DFT results

## BaCaLiNbO₅ (#129)
DFT-HSE06 results
net magnetic moment: 0.00 μB/atom